{"formula": "CaRu4Sn6 intermetallic", "sg": "I-42m", "xc": "rVV10", "DOS within ~0.4 eV of E_F [states/eV per atom]": 0.706}
{"formula": "Pd5Ni intermetallic", "sg": "C2/m", "xc": "r2SCAN meta-GGA", "DOS within ~0.4 eV of E_F [states/eV per atom]": 1.084, "spin polarisation of the electronic states near the Fermi level [%]": -40.95, "VRH shear modulus G [GPa]": 61.09, "polycrystalline Young's modulus (Hill) [GPa]": 164.7, "maximum site-projected spin moment [μB]": 1.253, "ν_VRH": 0.348}